{"formula": "orthorhombic Be1 O2 S1 Zr1", "sg": "C2221", "xc": "GGA-PBE", "ρ [g cm⁻³]": 4.89, "energy above the convex hull of competing phases [meV atom⁻¹]": 206, "energy of cohesion [eV atom⁻¹]": 6.24}
{"formula": "rhombohedral C5 Ti4 W1", "sg": "R-3m", "xc": "r²SCAN", "ρ [g cm⁻³]": 7.11, "energy above the convex hull of competing phases [meV atom⁻¹]": 45, "energy of cohesion [eV atom⁻¹]": 7.27, "D(EF) [per eV per atom]": 0.20}
{"formula": "La3CO2I3", "sg": "P-1", "xc": "r²SCAN", "ρ [g cm⁻³]": 5.35, "energy above the convex hull of competing phases [meV atom⁻¹]": 26, "energy of cohesion [eV atom⁻¹]": 5.60}
{"formula": "orthorhombic Ag3 Ga8 Y3", "sg": "Immm", "xc": "r²SCAN", "ρ [g cm⁻³]": 7.25, "energy above the convex hull of competing phases [meV atom⁻¹]": 1, "energy of cohesion [eV atom⁻¹]": 3.63, "D(EF) [per eV per atom]": 0.21}
{"formula": "orthorhombic F6 K1 Li1 Si1", "sg": "Cmc21", "xc": "r²SCAN", "ρ [g cm⁻³]": 2.81, "energy above the convex hull of competing phases [meV atom⁻¹]": 9, "energy of cohesion [eV atom⁻¹]": 4.77}
{"formula": "hexagonal Be3 Mo2 Si1", "sg": "P63/mmc", "xc": "r²SCAN", "ρ [g cm⁻³]": 6.28, "energy above the convex hull of competing phases [meV atom⁻¹]": -25, "energy of cohesion [eV atom⁻¹]": 4.95, "D(EF) [per eV per atom]": 0.29}
{"formula": "Ta5Si3C", "sg": "P63/mcm", "xc": "GGA-PBE", "ρ [g cm⁻³]": 12.58, "energy above the convex hull of competing phases [meV atom⁻¹]": -1, "energy of cohesion [eV atom⁻¹]": 7.51, "D(EF) [per eV per atom]": 0.42}
{"formula": "spinel cadmium aluminum selenide", "xc": "r2SCAN+rVV10", "ρ [g cm⁻³]": 5.05, "energy of cohesion [eV atom⁻¹]": 3.72, "experiment": "density 5.13 g/cm³ (spinel, metastable high-pressure phase, X-ray density)"}
{"formula": "CuFe2O4", "sg": "R3m", "xc": "r²SCAN", "ρ [g cm⁻³]": 5.45, "energy of cohesion [eV atom⁻¹]": 4.86, "D(EF) [per eV per atom]": 0.40, "experiment": "CuFe2O4 (phase not stated): density 5.42 g/cm³ (X-ray density)"}
{"formula": "Eu2TaO2N2", "sg": "I4/mmm", "xc": "r2SCAN+rVV10", "ρ [g cm⁻³]": 9.13, "energy above the convex hull of competing phases [meV atom⁻¹]": 31, "energy of cohesion [eV atom⁻¹]": 6.43, "D(EF) [per eV per atom]": 1.04}
{"formula": "spinel ZnCr2S4", "sg": "Fd-3m", "xc": "r2SCAN+rVV10", "ρ [g cm⁻³]": 3.99, "energy above the convex hull of competing phases [meV atom⁻¹]": -45, "energy of cohesion [eV atom⁻¹]": 4.15, "experiment": "density 4.045 g/cm³ (kalininite, spinel, natural mineral with minor Cu, V and Sb, calculated from X-ray cell)"}
{"formula": "monoclinic Bi2 Cs1 Ga1 O5", "sg": "C2/m", "xc": "r²SCAN", "ρ [g cm⁻³]": 6.66, "energy above the convex hull of competing phases [meV atom⁻¹]": 48, "energy of cohesion [eV atom⁻¹]": 4.04}
{"formula": "K2Nb2F11", "sg": "I4/mmm", "xc": "r²SCAN", "ρ [g cm⁻³]": 2.94, "energy above the convex hull of competing phases [meV atom⁻¹]": 95, "energy of cohesion [eV atom⁻¹]": 4.86, "D(EF) [per eV per atom]": 0.69}
{"formula": "orthorhombic Cs1 I3 Li1 Rb1", "sg": "Cmcm", "xc": "r²SCAN", "ρ [g cm⁻³]": 3.86, "energy above the convex hull of competing phases [meV atom⁻¹]": 6, "energy of cohesion [eV atom⁻¹]": 2.76}
{"formula": "KBaGaTe5", "sg": "I4/mcm", "xc": "r2SCAN+rVV10", "ρ [g cm⁻³]": 5.66, "energy above the convex hull of competing phases [meV atom⁻¹]": 27, "energy of cohesion [eV atom⁻¹]": 3.27}
{"formula": "tetragonal As1 Li1 Rh1", "sg": "P4/nmm", "xc": "r²SCAN", "ρ [g cm⁻³]": 6.38, "energy above the convex hull of competing phases [meV atom⁻¹]": -28, "energy of cohesion [eV atom⁻¹]": 3.99, "D(EF) [per eV per atom]": 0.60}